r²SCAN+rVV10 gives K3Tl3SrI8 in R-3m, No. 166 an E_above_hull of 23 meV per atom, an atomisation energy per atom of 2.90 eV/atom, a D_calc of 4.49 g/cm3 and a formation energy per atom including spin-orbit coupling of -1.292 eV/atom.

DFT (r2SCAN) predicts that LaScPt2 in R-3m has a modulus of rigidity (G) of 32.1 GPa, a Young's modulus of 86.4 GPa, a Poisson's ratio of 0.35, a D_calc of 10.6 g/cm3, a bulk modulus of 90.5 GPa and an elastic anisotropy (universal index) of 0.50.

DFT (r2SCAN) gives Zr3Ru2Ga4 in C2/m a L* of 77, a CIE a* of 1, a CIELAB b* of 3 and a chroma C* of 3.

DFT (r2SCAN) gives Co2Rh9Ir in P4/mmm a V_zz at the Co nucleus of 4.50 ×10²¹ V/m², a Co quadrupolar asymmetry parameter η_Q of 0.00, a Co quadrupolar coupling magnitude of 45.7 MHz and a highest Co NQR frequency of 9.79 MHz.

DFT (r2SCAN) predicts that Sc3Nb in I4/mmm has a ρλ figure of merit along the worst transport axis of 28.9 ×10⁻¹⁶ Ω m².

DFT (r2SCAN) predicts that SrCu2Zn9 in I41/amd has an unscreened Drude ħω_p of 4.29 eV, a minimum unscreened plasma energy over polarizations of 3.27 eV, a lowest plasmon frequency of 11.93 eV, a LSPR quality factor −ε′/ε″ (λ = 633 nm) of 0.41, a fraction of incident sunlight absorbed by an opaque specimen of 30 % and a luminous transmittance T_lum for a 10 nm thin film of 15 %.

DFT (r2SCAN) predicts that CaAuSi in P63/mmc, No. 194 has a net spin moment with SOC of 0.33 μB per formula unit.

DFT (r2SCAN) predicts that RuAl3 in P42/mnm, No. 136 has a nearest-neighbour bond length d(Ru–Al) of 2.44 Å.

r²SCAN+rVV10 gives NiV2Se4S2 in C2/m, No. 12 an unscreened Drude ħω_p of 2.11 eV, a minimum unscreened plasma energy over polarizations of 0.61 eV, a lowest plasmon frequency of 7.20 eV, a fraction of incident sunlight absorbed by an opaque specimen of 57 %, a luminous transmittance T_lum for a 10 nm thin film of 32 % and an energy width ΔE of the hyperbolic window of 0.10 eV.

r²SCAN+rVV10 predicts that SbI2Cl in Imm2, No. 44 has a volume of 38.5 Å³ per atom.

r²SCAN+rVV10 gives CuSc6Br10 in P-1 a ρλ figure of merit along the worst transport axis of 93.8 ×10⁻¹⁶ Ω m².

DFT (r2SCAN) predicts that Sr2AuSn3 in Cm, No. 8 has a volume of 28.5 Å³ per atom.

r²SCAN+rVV10 gives C7H6CuN4 in Cmcm, No. 63 a nearest-neighbour bond length d(C–H) of 1.08 Å, a nearest-neighbour bond length d(C–N) of 1.34 Å, a nearest-neighbour C–C distance of 1.39 Å and a nearest-neighbour bond length d(Cu–N) of 1.96 Å.

DFT (r2SCAN) gives ScNiRu2C in P4/mmm, No. 123 an imaginary part of the interband dielectric function at 0.5 eV of 22, an imaginary part of the interband dielectric function at 0.75 eV of 18, an imaginary part of the interband dielectric function at 1 eV of 25, an imaginary part of the interband dielectric function at 1.25 eV of 30, an imaginary part of the interband dielectric function at 1.5 eV of 29 and an imaginary part of the interband dielectric function at 2 eV of 21.

r²SCAN+U predicts that CaPuV2O8 in I-4m2, No. 119 has an occupation n_6d per Pu atom of 1.3, a DOS-weighted average of E − E_VBM over occupied Pu 6d states of -3.07 eV, an occupation n_5f per Pu atom of 4.6, a DOS-weighted average of E − E_VBM over occupied Pu 5f states of -1.23 eV, an occupation n_3d per V atom of 2.9 and a DOS-weighted average of E − E_VBM over occupied V 3d states of -3.10 eV.

r²SCAN+rVV10 gives AgTe2 in Pnnm, No. 58 a calculated band gap including spin-orbit coupling of 0.00 eV.

r²SCAN+rVV10 gives HgCd3Cl8 in R-3m, No. 166 an effective mass of conduction electrons within the a–b plane of 0.48 m_0 and an electron effective mass along c of 0.55 m_0.

DFT (r2SCAN) gives MgHfIr2 in Fm-3m an imaginary part of the interband dielectric function at 0.5 eV of 86, an imaginary part of the interband dielectric function at 0.75 eV of 76, an imaginary part of the interband dielectric function at 1 eV of 64, an imaginary part of the interband dielectric function at 1.25 eV of 52, an imaginary part of the interband dielectric function at 1.5 eV of 39 and an imaginary part of the interband dielectric function at 2 eV of 14.

hybrid DFT (HSE06) predicts that AcSbS3 in P21/m, No. 11 has a calculated band gap of 2.54 eV.

DFT (r2SCAN) gives Lu2FeAl4Ge2 in I4/mmm, No. 139 an average Bader volume of Lu of 15.6 Å³, an average Bader volume of Fe of 31.9 Å³, an average Bader volume of Al of 9.4 Å³ and an average Bader volume of Ge of 29.6 Å³.

DFT (r2SCAN) gives Ag5Au6Sn in Immm, No. 71 an imaginary part of the interband dielectric function at 0.5 eV of 129, an imaginary part of the interband dielectric function at 0.75 eV of 49, an imaginary part of the interband dielectric function at 1 eV of 28, an imaginary part of the interband dielectric function at 1.25 eV of 18, an imaginary part of the interband dielectric function at 1.5 eV of 11 and an imaginary part of the interband dielectric function at 2 eV of 7.1.

hybrid DFT (HSE06) gives FrCoFeF6 in Imma a maximum absolute site-projected moment within Fe spheres of 4.11 μ_B, a maximum absolute site-projected moment within Co spheres of 2.62 μ_B and a maximum absolute site-projected moment within F spheres of 0.14 μ_B.

r²SCAN+rVV10 predicts that Cs2US2Cl4 in C2/m, No. 12 has an occupation n_5p per Cs atom of 6.0, a DOS-weighted average of E − E_VBM over occupied Cs 5p states of -6.69 eV, an occupation n_6d per U atom of 2.9, an occupation n_5f per U atom of 2.7, a DOS-weighted average of E − E_VBM over occupied U 5f states of -0.92 eV and an occupation n_3p per S atom of 4.3.

r²SCAN+U+rVV10 gives TlAgCo2Cl6 in C2/c, No. 15 a Co-site μ_spin magnitude (incl. SOC) of 2.56 μ_B.